Within WC, cubic Mg4O8SiSn (F-43m) is found to have a calculated electronic band gap of 2.89 eV.